compound & symmetry & system & functional & remark & result \\
\hline
CaPt3P & Pm & neutral Pt-on-Ca antisite, 30-atom cell, from the pure elements & HSE06 & doubtful: it includes the strain energy of another functional's geometry & formation energy 3.1 eV \\
Na3Ba3As2Bi & P-62m & (10-10) surface, 7.1 Å film & PBEsol & - & calculated band gap E$_g$ 0.2 eV \\